Simulation summary

Q: What does optB88-vdW//rev-vdW-DF2 give for the reaction CH2CN* + O* → CHCN* + OH* on Ni(111) (remark: the same calculation in rev-vdW-DF2 missed its lab check)?
A: The activation barrier from the separately adsorbed reactants is 1.40 eV.

Q: What does r2SCAN+rVV10//rev-vdW-DF2 give for WOI3 in Pnnm (remark: open d shells are described poorly without a U; only collinear orders in a small cell were searched)?
A: The net magnetic moment per formula unit is 0.00 μB and the largest atomic moment is 0.77 μB.

Task: estimate the transition-state theory on RPBE//r2SCAN+rVV10 result for the reaction SiH2Cl2(g) → SiHCl2* + H* (dissociative adsorption) at the two atoms of one dimer (bare Si and bare Si) on clean Si(001)-(2×1) with a single subsurface P dopant atom just under the site (lateral cell area of 2.36 nm²) (remark: r2SCAN+rVV10 missed its lab check on barriers).
Answer: log10 of the rate of crossing the barrier in s⁻¹ (from the gas at 1 Torr, per free site, 400 °C) -2.9, log10 of the rate of crossing the barrier in s⁻¹ (from the gas at 1 Torr, per free site, 600 °C) -1.9, log10 of the rate of crossing the barrier in s⁻¹ (from the gas at 1 Torr, per free site, 800 °C) -1.3 and log10 of the rate of crossing the barrier in s⁻¹ (from the gas at 1 Torr, per free site, 1000 °C) -0.8

Task: estimate the r2SCAN+rVV10 result for HfCl4 adsorbed on a full inhibitor layer of bis(dimethylamino)dimethylsilane (bound by SiMe2(NMe2)2 → SiC4H12N* + C2H6N*; 1.3 per nm²), less one molecule per cell, on bare C54-TiSi2(001) (1.57 nm² cell) (remark: not checked against measurements; includes a rearrangement of the surface; the slab has a lower form).
Answer: molecular adsorption energy (negative if bound) -3.90 eV

Q: What does LDA give for aluminum-doped wurtzite Zn0.67Mg0.33O (12.5% of the cation sites) with 6.25% compensating cation vacancies (zero pressure, one Zn23Mg16Al6O48 SQS) (remark: not checked against measurements)?
A: The lattice constant a is 3.193 Å and the lattice constant c is 5.045 Å.

Task: estimate the B2GP-PLYP-D3(BJ)//ωB97X-D3(BJ) result for POF2⁻ formation by electron attachment to gas-phase POF3 with loss of a neutral fluorine atom (remark: not checked against measurements).
Answer: thermochemical threshold energy at 0 K 2.76 eV

Q: What does r2SCAN give for AlN in P6_3mc (wurtzite, uniaxial compression along [2-1-10], all other stress components relaxed)?
A: The transverse strain (along [0001], at 12% compressive strain) is 1.8 % and the transverse strain (along [0001], at 14% compressive strain) is 2.1 %.

Task: estimate the harmonic transition-state theory on r2SCAN+rVV10//rev-vdW-DF2 result for the reaction chd* → cyclo[CH2CHCHCHCHCH]* + H* on Si-terminated Mo3Si(110) (chd: 1,3-cyclohexadiene) (remark: the same calculation in rev-vdW-DF2 missed its lab check on barriers).
Answer: log10 of the forward rate constant in s⁻¹ (200 °C) 6.4, log10 of the forward rate constant in s⁻¹ (300 °C) 7.5, log10 of the forward rate constant in s⁻¹ (400 °C) 8.4, log10 of the backward rate constant in s⁻¹ (300 °C, per site at unit coverages) 7.8 and log10 of the reaction probability per collision from the gas (300 °C) 0.0